DFT results

When SbAsN2O2 (P1) is calculated with hybrid DFT (HSE06), the me* is 0.49 m_0.
When Mg substituting for Li in LiMnO2 (Fddd) (1 in 8) is calculated with TM, the calculated HOMO-LUMO gap is 0.215 eV.
When a (0001) film of Cr3N2 (about 7 Å thick, with C for the outermost N) is calculated with HSE03, the calculated energy band gap is 0.00 eV.
We ran DFT (r2SCAN) on Cd5ZnS2Se4 (P31m) and found that its cell volume per atom is 26.6 A^3/atom.
When a (11-20)-oriented surface of Cd2HgSe2Te (P3m1) (6.6 Å slab) is calculated with hybrid DFT (HSE06), the electron affinity is 3.84 eV.
We ran GAM on Sn5Si2Ge7 (R3m) and found that its density of states within about 0.4 eV of the Fermi energy is 0.073 states/eV per atom.
When Ge_{Sn} in CaPd4In2Sn (R-3m) (25% Ge substitution) is calculated with r²SCAN+D3(BJ)-ATM, the density of states within about 0.4 eV of the Fermi energy is 0.337 states/eV per atom.
We ran PET-MAD-S 1.6 (machine-learned potential) on Zr substituting for Ti (site 2 of 2) in Ti3GaO (Cmcm) (1 in 18) and found that its substitution energy E_sub is 0.36 eV.
We ran r²SCAN+D3(BJ)-ATM+SOC on Si_{Sb} in Hf5CuSb3 (P63/mcm) (1-in-12 replacement) (remark: doubtful: it includes the strain energy of another functional's geometry) and found that its substitution energy E_sub is -0.16 eV.
We ran HSEsol on neutral V_{O} (site 4 of 5) in Ba2OsHO6 (Cm) (periodic cell with 30 atoms) (remark: not the ground state; doubtful) and found that its calculated maximum gap around the Fermi energy is 1.186 eV.
When P substituting for N (next to 2 In and 4 Sc) in YSc2In3N6 (Pmmm) (1 in 12) is calculated with DFT (PBEsol), the substitution energy E_sub is 2.11 eV.
We ran PET-OMAD-S (machine-learned potential) on Zn substituting for Al (6-fold site) in Cu2Al3 (P-3m1) (1 in 18) and found that its substitution energy E_sub is -0.13 eV.
We ran PBEsol+DMFT on MnRhAs (P63mc) and found that its largest lasting magnetic moment of any d shell in the paramagnetic regime is 3.585 μ_B and its highest instantaneous on-site magnetic moment of the d electrons is 3.728 μ_B.
When a neutral Si-on-Sn antisite (next to 1 Ge, 2 Si and 1 Sn) in Sn2Ge5Si (Cm) (32-atom cell, from the pure elements) is calculated with hybrid DFT (HSE06) (remark: doubtful: it includes the strain energy of another functional's geometry), the defect formation enthalpy ΔHf is -0.13 eV.
When Al substituting for Si in KEuSiS4 (P21/m) (1 in 4) is calculated with DFT (r2SCAN) (remark: doubtful: it includes the strain energy of another functional's geometry), the substitution energy E_sub is -0.14 eV.
We ran sX-LDA on a (10-10)-oriented surface of NaLaSe2 (R-3m) (12.5 Å slab) (remark: doubtful: it includes the strain energy of another functional's geometry) and found that its surface energy is 0.87 J/m^2.
When a (101)-oriented surface of Rb4SSe (P4/mmm) (13.5 Å slab) is calculated with hybrid DFT (HSE06), the ⟨dNN⟩ is 3.398 Å, the extent of the slab's atomic coordinates along the surface normal is 11.44 Å and the shortest nearest-neighbor distance is 3.368 Å.
We ran DFT (r2SCAN) on the (100) surface of RuIr2Cu2Al4 (I-4m2) (4.0 Å film) and found that its ionization energy is 4.42 eV.
We ran DFT (LDA) on neutral V_{Cd} (site 2 of 3) in CdZnS2 (P3m1) (periodic cell with 36 atoms) (remark: doubtful) and found that its total spin magnetic moment of the cell is 0.260 μ_B and its highest spin moment of any atom is 0.038 μ_B.
We ran DFT (r2SCAN) on Rb2SrZn2Se3S (Cm) and found that its cell volume per atom is 29.2 A^3/atom.
We ran PET-OMat-S (machine-learned potential) on neutral V_{Se} (next to 2 Mg, 3 Na and 1 Zr) in Na2MgZrSe4 (P2/m) (32-atom supercell, elemental reference states) and found that its defect formation enthalpy ΔHf is 2.55 eV.
We ran DFT (PBEsol) on As substituting for Si in Zr5Sn3Si (P63/mcm) (1 in 4) and found that its substitution energy E_sub is -0.61 eV.
We ran OFR2 on Zr2Rh12AlGa (I4/mmm) and found that its density of states within about 0.4 eV of the Fermi energy is 0.866 states/eV per atom.
When a (010)-oriented surface of BaPd2Al5 (Immm) (18.3 Å slab) is calculated with BEEF-vdW (remark: doubtful: it includes the strain energy of another functional's geometry), the surface energy is 1.16 J/m^2.